Compound  Symmetry  Method  Calculated E_g^dir [eV]  Calculated band gap in the presence of spin-orbit coupling [eV]
diamond-cubic germanium  No. 227  HSE06  0.77  0.66